C substituting for O, with extra H, close to the interface of amorphous Al2O3 with bixbyite-type In2O3(001), 0.4 Å from interface 1 on the amorphous Al2O3 side
functional: r2SCAN
remark: one site in one model; one charge is only metastable; includes a wider rearrangement of the stack; the same calculation in HSE06 missed its lab check
+3/+2 transition level above the VBM of bixbyite In2O3: 2.02 eV
+2/+1 transition level above the VBM of bixbyite In2O3: 2.06 eV